First-principles data

According to revPBE+D3, RbKBrI in P4/mmm has an elastic Debye temperature of 128.6 K.
According to DFT-PBEsol, TaSiC₂ in R3m has an elastic Debye temperature of 494.3 K.